NbO2 (niobium dioxide) in I41/amd, tetragonal | r2SCAN, for the best-conducting or the mean polarisation | lowest plasmon energy ħω_p (highest-conductivity or averaged polarization): 2.66 eV
Co2Ti10N5I3 in P-4m2, tetragonal, wavelength: 555, thickness: 200 | r2SCAN, for the best-conducting or the mean polarisation (remark: above a zero of ε1 at 1.93 eV that is too damped to count) | lowest plasmon energy ħω_p (highest-conductivity or averaged polarization): 15.66 eV
Sc2TeS in P63/mmc | r2SCAN, for the best-conducting or the mean polarisation (remark: above a zero of ε1 at 2.37 eV that is too damped to count) | lowest plasmon energy ħω_p (highest-conductivity or averaged polarization): 18.18 eV
RbNaMgSb in P4/nmm, tetragonal | r2SCAN, for the best-conducting or the mean polarisation | lowest plasmon energy ħω_p (highest-conductivity or averaged polarization): 1.43 eV
Zr3As2Se2 in R-3m, rhombohedral | r2SCAN, for the best-conducting or the mean polarisation (remark: above a zero of ε1 at 1.48 eV that is too damped to count) | lowest plasmon energy ħω_p (highest-conductivity or averaged polarization): 19.03 eV
CaHfZrN3 in P3m1, trigonal, wavelength: 555, thickness: 200 | PBEsol, for the best-conducting or the mean polarisation | lowest plasmon energy ħω_p (highest-conductivity or averaged polarization): 1.76 eV | interband onset energy (interband ε₂ = 1, best-conducting or average polarisation): 0.57 eV
3R-tantalum carbosulfide | r2SCAN, for the best-conducting or the mean polarisation | lowest plasmon energy ħω_p (highest-conductivity or averaged polarization): 1.91 eV
YS2 (yttrium disulfide) in P4/nmm, tetragonal | r2SCAN, for the best-conducting or the mean polarisation | lowest plasmon energy ħω_p (highest-conductivity or averaged polarization): 2.55 eV
Tm3As2S3 in I4/mmm, tetragonal | r2SCAN+rVV10, for the best-conducting or the mean polarisation (remark: above a zero of ε1 at 2.32 eV that is too damped to count) | lowest plasmon energy ħω_p (highest-conductivity or averaged polarization): 18.79 eV
YCCl in C2/m, monoclinic | r2SCAN, for the best-conducting or the mean polarisation | lowest plasmon energy ħω_p (highest-conductivity or averaged polarization): 2.56 eV
Hf7C5Cl4 in P3m1, trigonal | r2SCAN, for the best-conducting or the mean polarisation (remark: above a zero of ε1 at 1.65 eV that is too damped to count) | lowest plasmon energy ħω_p (highest-conductivity or averaged polarization): 21.44 eV
Li3MgSi4 in P41, tetragonal | r2SCAN, for the best-conducting or the mean polarisation (remark: above a zero of ε1 at 0.87 eV that is too damped to count) | lowest plasmon energy ħω_p (highest-conductivity or averaged polarization): 15.52 eV
Li6GeSbSeS in I4mm, tetragonal | r2SCAN, for the best-conducting or the mean polarisation (remark: above a zero of ε1 at 2.98 eV that is too damped to count) | lowest plasmon energy ħω_p (highest-conductivity or averaged polarization): 14.66 eV
LiMgPdAgSb2 in Pmm2, orthorhombic | r2SCAN+rVV10, for the best-conducting or the mean polarisation | lowest plasmon energy ħω_p (highest-conductivity or averaged polarization): 2.23 eV
Pr2ZnGe4 in Pnma, orthorhombic | r2SCAN, for the best-conducting or the mean polarisation (remark: above a zero of ε1 at 2.96 eV that is too damped to count) | lowest plasmon energy ħω_p (highest-conductivity or averaged polarization): 14.98 eV
Au10Ga2Al33N35 in P3m1, trigonal, wavelength: 555, thickness: 200 | PBEsol, for the best-conducting or the mean polarisation (remark: above a zero of ε1 at 1.41 eV that is too damped to count) | lowest plasmon energy ħω_p (highest-conductivity or averaged polarization): 11.13 eV
half-Heusler MgCuSn | r2SCAN, for the best-conducting or the mean polarisation | lowest plasmon energy ħω_p (highest-conductivity or averaged polarization): 2.04 eV
Li16Cu5Al11 in P-4m2 | r2SCAN, for the best-conducting or the mean polarisation | lowest plasmon energy ħω_p (highest-conductivity or averaged polarization): 2.13 eV
LiGa2 in P6222 | r2SCAN, for the best-conducting or the mean polarisation | lowest plasmon energy ħω_p (highest-conductivity or averaged polarization): 13.60 eV
La2BiO2 in I4/mmm, tetragonal | r2SCAN, for the best-conducting or the mean polarisation | lowest plasmon energy ħω_p (highest-conductivity or averaged polarization): 2.02 eV
SeS in P4/nmm | r2SCAN+rVV10, for the best-conducting or the mean polarisation | lowest plasmon energy ħω_p (highest-conductivity or averaged polarization): 3.90 eV
BaCuPH in P4/nmm, tetragonal | r2SCAN+rVV10, for the best-conducting or the mean polarisation | lowest plasmon energy ħω_p (highest-conductivity or averaged polarization): 1.48 eV
Hf6N5 in C2/m, monoclinic | r2SCAN, for the best-conducting or the mean polarisation (remark: above a zero of ε1 at 0.99 eV that is too damped to count) | lowest plasmon energy ħω_p (highest-conductivity or averaged polarization): 19.20 eV
VC (vanadium monocarbide) in P63/mmc, hexagonal | r2SCAN+rVV10, for the best-conducting or the mean polarisation (remark: above a zero of ε1 at 1.36 eV that is too damped to count) | lowest plasmon energy ħω_p (highest-conductivity or averaged polarization): 12.84 eV
Sr3Pd2Cu in P-3m1 | r2SCAN, for the best-conducting or the mean polarisation (remark: above a zero of ε1 at 0.99 eV that is too damped to count) | lowest plasmon energy ħω_p (highest-conductivity or averaged polarization): 9.75 eV
Ag4Bi3 in Immm, orthorhombic | r2SCAN, for the best-conducting or the mean polarisation | lowest plasmon energy ħω_p (highest-conductivity or averaged polarization): 10.84 eV
BaHf2N3 in P-3m1, trigonal | r2SCAN, for the best-conducting or the mean polarisation (remark: above a zero of ε1 at 1.82 eV that is too damped to count) | lowest plasmon energy ħω_p (highest-conductivity or averaged polarization): 12.47 eV
MgIn4N5 in I-4, tetragonal, wavelength: 633, thickness: 10 | r2SCAN+rVV10, for the best-conducting or the mean polarisation | lowest plasmon energy ħω_p (highest-conductivity or averaged polarization): 1.50 eV
NH4WO3 in P-4m2, tetragonal | r2SCAN, for the best-conducting or the mean polarisation | lowest plasmon energy ħω_p (highest-conductivity or averaged polarization): 2.36 eV
Sr21Nd6O26 in I4/mmm, tetragonal | r2SCAN, for the best-conducting or the mean polarisation | lowest plasmon energy ħω_p (highest-conductivity or averaged polarization): 1.90 eV
MgHf3S6 in C2/m | r2SCAN+rVV10, for the best-conducting or the mean polarisation | lowest plasmon energy ħω_p (highest-conductivity or averaged polarization): 1.68 eV
Li3BC2 in Cm | r2SCAN, for the best-conducting or the mean polarisation | lowest plasmon energy ħω_p (highest-conductivity or averaged polarization): 3.39 eV